Calculated properties

bare Ru(0001), O atom (in C5H7O2; bonded to C, and to Ru of the surface; O-C 1.31 Å, O-surface Ru 2.03 Å) of the adsorbed product of the step Cu(acac)2 → Cu(acac)* + acac*, coverage 0.99 per nm²
functional: r2SCAN+rVV10
remark: the product may have lower forms
height h above the top non-H atom of the adsorbate-free slab: 2.0 Å

R3m InGaZnO4 with 11.1% of the In atoms replaced by Hf (1.4×10²¹ cm⁻³), crystal with Ga and Zn in separate layers, periodic array of neutral dopants, at the undoped r2SCAN lattice, site symmetry m, no spin-orbit coupling
functional: HSE06 on r2SCAN geometries
remark: this method missed its lab check; another form is close in energy, and other methods may prefer it
ΔE_BM (pristine host, rigid-band model, equal electron density): 1.341 eV
optical effective mass of the undoped host in the rigid-band approximation at the same electron concentration: 0.455 m₀
unscreened free-carrier plasma energy from rigid filling of the undoped host's conduction bands to the same electron concentration: 2.03 eV

bare W(110), MoOCl4 adsorbed on a full inhibitor layer of acetic acid (bound by AcOH → C2H3O2* + ½ H2; 7.4 per nm²), less one molecule per cell,, 1.48 nm² cell, gas at 10 Pa
functional: transition-state theory on r2SCAN+rVV10
remark: not checked against measurements; each molecule is taken to wait as the bound ion; the adsorbed precursor is ionized, so this holds only at about one per cell; with estimated vibrations
log10 θ_eq of the intact molecule at 400 °C, neglecting reactions: 0.0

otherwise H-covered 4H-SiC(0001) with bilayer steps, reaction SiHCl3(g) → SiHCl2* + Cl* (dissociative adsorption; SiHCl2 goes to the C atom and Cl to the Si atom) at an atom of a step's edge and a top atom bonded to it (bare C and bare Si), 2.62 nm² cell
functional: RPBE//r2SCAN+rVV10
remark: not checked against measurements
E_ads before reaction (negative = bound): 0.17 eV
energy of the product relative to the separated reactants: -1.23 eV